Computed values

According to r²SCAN, Sn on In's site with added F near the interface of amorphous HfO2 on amorphous In2O3 (0.3 Å into the amorphous In2O3 from interface 1) (remark: one site in one model; a metastable level in HSE06; the glass itself may hold the carrier; includes a wider rearrangement of the stack; involves a charge at which the stack's own anions bond to each other; the same calculation in HSE06 missed its lab check) has a +2/+1 CTL referenced to the VBM of amorphous In₂O₃ of 0.49 eV.